First-principles data

Formula & Symmetry & Case & Theory & Result \\
\hline
Mn₃Ni₂Al & P4/mmm, tetragonal & - & DFT-r2SCAN & density 6.63 g/cm³; energy above competing phases 29 meV/atom; cohesive energy 4.07 eV/atom; states at Fermi level 0.59 per eV per atom \\
Mg₂Fe₂O₅ & Cmcm, orthorhombic & - & r²SCAN+U & formation energy -2.2 eV per atom \\
ordered Ca₂CdAs₀.₅P₁.₅ & Cm, monoclinic & gap: HSE06, wavelength: 589, thickness: 500 & an independent-particle absorption spectrum (r²SCAN, shifted to HSE06's gap) & calculated height of the onset of absorption above the band gap 0.22 eV; spread of the onset of absorption between polarisations 0.11 eV; absorption coefficient at 589 nm 0.68 per μm; limiting solar efficiency of a film 500 nm thick 18.5 % \\
Mg₃Fe₂O₄(OH)₄ & P3̄m1, trigonal & - & r²SCAN+rVV10 & largest atomic moment 3.52 μB; magnetisation 0.00 T; lead of parallel spins over the best other order -283 meV per magnetic atom \\
RbAuTiTe3 & P21/m & - & r²SCAN+rVV10 & density 6.64 g/cm³; energy above competing phases 15 meV/atom; cohesive energy 3.62 eV/atom \\
CuSe₃S₆ & C2, monoclinic & - & DFT-PBE & volume 37 Å³ per atom \\
Ra₂PbSn₂S₅ & P1̄, triclinic & - & r²SCAN+rVV10 & mass that the first step gives off as S 6.1 % \\
AlSiP₃ & Pnma, orthorhombic & - & DFT-PBE & formation energy -0.3 eV per atom \\